crystal & space group & method & result \\
\hline
CaZn3O4 & Amm2, #38 & DFT-PBEsol & Debye temperature ΘD from the average sound velocity 321.7 K \\
ZnWS4 & P2/c, #13 & r2SCANh & theoretical VBM–CBM gap 0.21 eV \\
GaAl2P3 & Imm2, #44 & DFT-r2SCAN & bulk modulus B 90 GPa \\
LuInN2 & I41/amd, #141 & PET-OMAD-S+D3(BJ) (machine-learned potential) & volume 12.4 A^3/atom \\